Calculated properties

HISS run on self-trapped-hole peroxide state (q = +2) in a-In-Ga-Zn-O with In:Ga:Zn = 2:1:3, residing within a few Å of oxygen at the upper edge of the valence band, initially 1.88, 1.91, 1.93 and 1.99 Å from its bonded zinc atoms (remark: a learned potential made the glass; not checked against measurements, and a related check on crystals missed; one site in one model) finished: (2+/0) thermodynamic transition level below the conduction band edge = 1.82 eV, (2+/0) thermodynamic transition level above the valence band edge = 1.18 eV
HSE run on W substituting for B in free-standing single-layer h-BN (remark: the conduction band edge is a weakly bound state; such values missed their lab check) finished: (2+/+) thermodynamic transition level below the conduction band edge = 6.87 eV, donor ionization energy (+/0) = 4.30 eV, (0/-) thermodynamic transition level below the conduction band edge = 0.56 eV
r²SCAN run on interstitial H in amorphous In-Ga-Zn oxide (In:Ga:Zn = 2:1:1), 171-atom sample no. 4 (remark: a learned potential made the glass; not checked against measurements; the RPA puts such levels lower in energy) finished: charge transition level ε(+1/-1) below the CBM using the lowest-energy site of each charge state (-1 state restricted to the hydride) = -1.06 eV, E_CBM − ε(+1/-1), each charge state in its own ground-state site = -0.87 eV
HSE06 (relaxed in HSE06) run on vacant O site in amorphous In–Ga–Zn oxide (In:Ga:Zn = 2:3:1), sample #4, 174 atoms (remark: a learned potential made the glass; not checked against measurements; the RPA puts such levels lower in energy; corrected for the glass's own relaxation) finished: E_CBM − ε(+2/0), each charge state in its own ground-state site = -0.04 eV
DD-PBE0 run on interstitial O in amorphous In-Ga-Zn-O with an In:Ga:Zn atomic ratio of 1:1:2, at a site where it rests at charge 0 as a peroxide ion, with O bonded to Ga at 2.14 Å, Zn at 2.16 Å, In at 2.22 Å, and O bonded to Ga at 1.91 Å, Zn at 2.10 Å, Zn at 2.11 Å (remark: a learned potential made the glass; not checked against measurements, and a related check on crystals missed; one site in one model) finished: (0/2-) thermodynamic transition level below the conduction band edge = 1.30 eV, (0/2-) thermodynamic transition level above the valence band edge = 2.09 eV
r²SCAN run on O interstitial in amorphous In₂O₃, site hosting a peroxo group at defect charge 0, one O bound to two In (2.13, 2.32 Å) and the other to three In (2.18, 2.20, 2.47 Å) (remark: a learned potential made the glass; not checked against measurements, and a related check on crystals missed; the RPA puts such levels lower in energy; one site in one model) finished: (0/2-) thermodynamic transition level below the conduction band edge = 0.82 eV
DD-PBE0 run on O-site F dopant in amorphous InGaZnO (In/Ga/Zn = 1/2/1), at an O site originally bonded to Ga at 1.83 Å, Zn at 1.91 Å, Ga at 1.97 Å (remark: a learned potential made the glass; not checked against measurements; one site in one model; may include the glass's own relaxation; the ion has left its site, so it's more like an interstitial near a neutral vacancy) finished: (+/-) thermodynamic transition level below the conduction band edge = 0.00 eV
DD-PBE0 run on F on O's site in amorphous In-Zn oxide (In:Zn = 1:1), at an O site originally bonded to Zn at 1.96 Å, In at 2.02 Å, In at 2.14 Å (remark: a learned potential made the glass; not checked against measurements; one site in one model) finished: (+/-) thermodynamic transition level below the conduction band edge = -0.68 eV